{"formula": "a-InGaZnO (In:Ga:Zn = 1:2:1)", "case": "metal with a share of the trapped electrons at interstitial H (charge -1; with two electrons trapped on metals)", "xc": "LAK on r2SCAN geometries", "remark": "such values missed their lab check; a learned potential made the glass; some sites may ionize in a larger cell; some sites include a lasting rearrangement of the glass; most sites are probably less stable than at charge +1", "zinc-67 quadrupolar coupling magnitude C_Q averaged across 10 sites where the atom is zinc [MHz]": 23.8, "lower end of the range of ⁶⁷Zn C_Q magnitudes across 10 sites occupied by zinc [MHz]": 14.2, "unsigned ⁶⁷Zn QCC (C_Q), max. over 10 Zn sites [MHz]": 36.0, "site-to-site variation in the absolute ⁶⁷Zn quadrupole coupling constant C_Q (1σ, 10 zinc sites) [MHz]": 7.8}
{"formula": "amorphous indium zinc oxide with an atomic In:Zn ratio of 5:1", "case": "nearest metal to an H on metal at interstitial H (charge -1)", "xc": "HSE06 on r2SCAN geometries", "remark": "such values missed their lab check; a learned potential made the glass; some sites include a lasting rearrangement of the glass; most sites probably have a lower form", "zinc-67 quadrupolar coupling magnitude C_Q averaged across 5 sites where the atom is zinc [MHz]": 16.4, "lower end of the range of ⁶⁷Zn C_Q magnitudes across 5 sites occupied by zinc [MHz]": 12.4, "unsigned ⁶⁷Zn QCC (C_Q), max. over 5 Zn sites [MHz]": 20.3, "site-to-site variation in the absolute ⁶⁷Zn quadrupole coupling constant C_Q (1σ, 5 zinc sites) [MHz]": 3.3}